Ba2PtAg3Sn4 (P-4m2)
functional: r²SCAN
DOS(E_F) (with SOC): 0.49 per eV per atom

Ti2CoIr (Fm-3m)
functional: r²SCAN
DOS(E_F) (with SOC): 0.58 per eV per atom
cohesion energy calculated with SO coupling: 5.81 eV atom⁻¹

Mo₆ZnTe₆ (C2)
functional: r2SCAN+rVV10
DOS(E_F) (with SOC): 0.06 per eV per atom

BiPt₂Ca₈ (C2/m)
functional: r²SCAN
DOS(E_F) (with SOC): 0.49 per eV per atom

SnGa₃Ir₄Sr₂ (P4̄m2)
functional: r²SCAN
DOS(E_F) (with SOC): 0.42 per eV per atom

Ga₃Ir₂Y (Cmcm)
functional: r²SCAN
DOS(E_F) (with SOC): 0.34 per eV per atom

Ga₂HfGe (I4/mmm)
functional: r²SCAN
DOS(E_F) (with SOC): 0.58 per eV per atom

MnTl₃Sb₂Se₆ (C2/m)
functional: r2SCAN+rVV10
DOS(E_F) (with SOC): 0.38 per eV per atom

Pt₈La₃Ge₃ (C2/m)
functional: r²SCAN
DOS(E_F) (with SOC): 0.40 per eV per atom

Fe3SnGe (R-3m)
functional: r²SCAN
DOS(E_F) (with SOC): 0.62 per eV per atom

Bi₅Ti₃K (P6/mmm)
functional: r2SCAN+rVV10
DOS(E_F) (with SOC): 0.58 per eV per atom

RuNb₂Ta (F4̄3m)
functional: r²SCAN
DOS(E_F) (with SOC): 0.59 per eV per atom
cohesion energy calculated with SO coupling: 6.85 eV atom⁻¹

Bi₂PtNi (P3̄m1)
functional: r²SCAN
DOS(E_F) (with SOC): 0.54 per eV per atom

Bi₅Pt₂Ba₄ (P2/m)
functional: r2SCAN+rVV10
DOS(E_F) (with SOC): 0.37 per eV per atom

IrMo₃Zr₂ (P6₃/mmc)
functional: r²SCAN
DOS(E_F) (with SOC): 0.81 per eV per atom

HfTiCBr2 (P3m1)
functional: r2SCAN+rVV10
DOS(E_F) (with SOC): 0.19 per eV per atom